Calculated properties

HSE12s gives monoclinic Si2Ge3C [Cm] a cell volume per atom of 17.3 Å3/atom.